Cs2PdBiSb in Amm2 (1 + 1 superlattice) was studied in DFT-PBEsol, where its average volume per atom equals 38.8 Å3/atom.
HfTiWAl2Ga in P2/m ((2,2) superlattice) was studied in DFT-PBEsol, where its average volume per atom equals 16.4 Å3/atom.
Within DFT-PBEsol, LaYOs4 in F-43m ((1,1) superlattice) is found to have a bulk modulus K of 212 GPa.
Fe3Cd in Pm-3n was studied in MACE-MPA-0 (machine-learned potential), where its average volume per atom equals 14.0 Å3/atom.
Within DFT (r2SCAN), L10 TaIr is found to have a density of states N(E) averaged over approximately EF ± 0.4 eV of 0.709 states/eV per atom.
Within MGGAC, KInO2 in P63/mmc (remark: doubtful) is found to have a directionally averaged hole effective mass (harmonic mean) of 1.814 m_0.
Within hybrid DFT (HSE06), ordered KRhSe0.5S1.5 in Cm is found to have a cell length a of 15.51 Å, a lattice parameter b of 3.684 Å, a length of lattice vector c of 6.380 Å, a theoretical density of 4.587 g/cm³, an average nearest-neighbor distance of 2.596 Å and a conventional unit cell angle β of 114.2 degrees.
Zr2Ti2Ag in Cmmm ((1,1) superlattice) was studied in DFT (r2SCAN), where its E_f equals 0.02 eV/atom.